La2GaN3 (C2/c) by r2SCAN => κ_lat along the a axis at 300 K from the phonon Boltzmann equation in r2SCAN 2.72 W/m-K, r2SCAN lattice thermal conductivity κL in the b direction at 300 K from the phonon Boltzmann equation 2.64 W/m-K, phonon thermal conductivity along the c axis at 300 K from r2SCAN Boltzmann transport calculations 2.81 W/m-K, Λ50 at 300 K (phonon BTE, r2SCAN) 30.5 nm, mean κ_lat at 300 K with no phonon–isotope scattering (r2SCAN phonon BTE) 2.73 W/m-K, fractional four-phonon contribution to the inverse lifetime of heat-carrying phonons at 300 K from Boltzmann transport theory at the r2SCAN level 8.7 %
Y-Tc-Ru compound YTcRu (Cmcm), (110) surface by r2SCAN => work function φ 3.02 eV